Simulation summary

## 3-atom Pt cluster on the bare TaC(100) surface, most favorable stacked or standing-up configuration
r2SCAN+rVV10 results
shortest intracluster Pt–Pt distance: 2.49 Å
minimum distance to surface C atoms: 1.98 Å
total Bader charge of the cluster: -1.15 e
Σm_Hirshfeld over the cluster atoms (spin only): 0.0 μ_B
E<sub>adh</sub> (vs. isolated cluster at its as-adsorbed geometry, positive if bound): 9.08 eV

## 6-atom Pt cluster on the bare AlN(10-10) surface, most favorable stacked or standing-up configuration
r2SCAN+rVV10 results
shortest intracluster Pt–Pt distance: 2.50 Å
minimum distance to surface N atoms: 2.09 Å
total Bader charge of the cluster: -1.42 e
Σm_Hirshfeld over the cluster atoms (spin only): 0.0 μ_B
E<sub>adh</sub> (vs. isolated cluster at its as-adsorbed geometry, positive if bound): 12.28 eV

## Pt_2 cluster on the clean W-terminated WC(0001) surface, lowest-energy structure lying parallel to the surface
r2SCAN+rVV10 results
shortest intracluster Pt–Pt distance: 2.92 Å
minimum distance to surface W atoms: 2.55 Å
total Bader charge of the cluster: -1.50 e
Σm_Hirshfeld over the cluster atoms (spin only): 0.0 μ_B
E<sub>adh</sub> (vs. isolated cluster at its as-adsorbed geometry, positive if bound): 11.42 eV

## Pt_6 cluster on the clean Ti-terminated TiN(111) surface, lowest-energy structure lying parallel to the surface
GGA-PBEsol results
remark: the slab's magnetism may be an artefact
shortest intracluster Pt–Pt distance: 2.79 Å
minimum distance to surface Ti atoms: 2.47 Å
total Bader charge of the cluster: -5.20 e
Σm_Hirshfeld over the cluster atoms (spin only): 0.0 μ_B
E<sub>adh</sub> (vs. isolated cluster at its as-adsorbed geometry, positive if bound): 27.09 eV

## Pt_5 on clean monoclinic HfO<sub>2</sub>(-111), lowest-energy structure lying parallel to the surface
r2SCAN+rVV10 results
remark: the flat form isn't level
shortest intracluster Pt–Pt distance: 2.45 Å
minimum distance to surface O atoms: 2.00 Å
total Bader charge of the cluster: -0.36 e
Σm_Hirshfeld over the cluster atoms (spin only): 0.0 μ_B
E<sub>adh</sub> (vs. isolated cluster at its as-adsorbed geometry, positive if bound): 7.76 eV

## Pt5 cluster on Ir(111), most favorable stacked or standing-up configuration
r2SCAN+rVV10 results
shortest intracluster Pt–Pt distance: 2.61 Å
minimum distance to surface Ir atoms: 2.57 Å
total Bader charge of the cluster: -0.42 e
Σm_Hirshfeld over the cluster atoms (spin only): 0.0 μ_B
E<sub>adh</sub> (vs. isolated cluster at its as-adsorbed geometry, positive if bound): 12.77 eV

## Pt_2 cluster on a 1T-HfS<sub>2</sub> monolayer, lowest-energy configuration found, surface reaction allowed
r2SCAN+rVV10 results
remark: it reacts with the surface, and a lower structure may well be missing
shortest intracluster Pt–Pt distance: 2.74 Å
minimum distance to surface S atoms: 2.28 Å
total Bader charge of the cluster: -0.55 e
Σm_Hirshfeld over the cluster atoms (spin only): 0.0 μ_B
E<sub>adh</sub> (vs. isolated cluster at its as-adsorbed geometry, positive if bound): 6.95 eV

## 3-atom platinum cluster on the (111) surface of platinum, most favorable stacked or standing-up configuration
r2SCAN+rVV10 results
remark: the program warned about an electronic state
shortest intracluster Pt–Pt distance: 2.46 Å
minimum distance to surface Pt atoms: 2.55 Å
total Bader charge of the cluster: -0.03 e
Σm_Hirshfeld over the cluster atoms (spin only): 0.8 μ_B
E<sub>adh</sub> (vs. isolated cluster at its as-adsorbed geometry, positive if bound): 6.98 eV

## 4-atom Pt cluster on the bare GaN(10-10) surface, lowest-energy structure lying parallel to the surface
r2SCAN+rVV10 results
shortest intracluster Pt–Pt distance: 2.53 Å
minimum distance to surface N atoms: 2.00 Å
total Bader charge of the cluster: -0.39 e
Σm_Hirshfeld over the cluster atoms (spin only): 0.0 μ_B
E<sub>adh</sub> (vs. isolated cluster at its as-adsorbed geometry, positive if bound): 9.09 eV

## a 4-atom Pt cluster on Cu(111), lowest flat-lying form
r2SCAN+rVV10 results
shortest intracluster Pt–Pt distance: 2.53 Å
minimum distance to surface Cu atoms: 2.45 Å
total Bader charge of the cluster: -1.22 e
Σm_Hirshfeld over the cluster atoms (spin only): 0.9 μ_B
E<sub>adh</sub> (vs. isolated cluster at its as-adsorbed geometry, positive if bound): 11.20 eV

## Pt6 cluster on Co(0001), most favorable stacked or standing-up configuration
RPBE results
shortest intracluster Pt–Pt distance: 2.66 Å
minimum distance to surface Co atoms: 2.45 Å
total Bader charge of the cluster: -1.73 e
Σm_Hirshfeld over the cluster atoms (spin only): 2.4 μ_B
E<sub>adh</sub> (vs. isolated cluster at its as-adsorbed geometry, positive if bound): 11.58 eV

## Pt5 cluster on Al(111), most favorable stacked or standing-up configuration
r2SCAN+rVV10 results
shortest intracluster Pt–Pt distance: 2.67 Å
minimum distance to surface Al atoms: 2.36 Å
Σm_Hirshfeld over the cluster atoms (spin only): 0.0 μ_B
E<sub>adh</sub> (vs. isolated cluster at its as-adsorbed geometry, positive if bound): 17.40 eV

## Pt_6 cluster on monolayer WSe<sub>2</sub>, lowest-energy structure lying parallel to the surface
r2SCAN+rVV10 results
shortest intracluster Pt–Pt distance: 2.49 Å
minimum distance to surface Se atoms: 2.39 Å
total Bader charge of the cluster: -0.38 e
Σm_Hirshfeld over the cluster atoms (spin only): 0.2 μ_B
E<sub>adh</sub> (vs. isolated cluster at its as-adsorbed geometry, positive if bound): 3.52 eV

## 6-atom Pt cluster on the unpassivated (001) surface of β-Mo<sub>2</sub>N-type tetragonal W<sub>2</sub>N, most favorable stacked or standing-up configuration
GGA-PBEsol results
remark: the surface is metastable, as it has a lower form
shortest intracluster Pt–Pt distance: 2.58 Å
minimum distance to surface N atoms: 1.98 Å
total Bader charge of the cluster: -2.84 e
Σm_Hirshfeld over the cluster atoms (spin only): 0.0 μ_B
E<sub>adh</sub> (vs. isolated cluster at its as-adsorbed geometry, positive if bound): 21.45 eV

## a 2-atom Pt cluster on monolayer h-BN, lowest heaped or upright form
r2SCAN+rVV10 results
shortest intracluster Pt–Pt distance: 2.32 Å
minimum distance to surface N atoms: 2.17 Å
total Bader charge of the cluster: -0.10 e
Σm_Hirshfeld over the cluster atoms (spin only): 1.9 μ_B
E<sub>adh</sub> (vs. isolated cluster at its as-adsorbed geometry, positive if bound): 1.32 eV

## 6-atom platinum cluster supported on bare β-Mo<sub>2</sub>N(001), most favorable stacked or standing-up configuration
GGA-PBEsol results
shortest intracluster Pt–Pt distance: 2.54 Å
minimum distance to surface N atoms: 2.10 Å
total Bader charge of the cluster: -2.80 e
Σm_Hirshfeld over the cluster atoms (spin only): 0.0 μ_B
E<sub>adh</sub> (vs. isolated cluster at its as-adsorbed geometry, positive if bound): 21.51 eV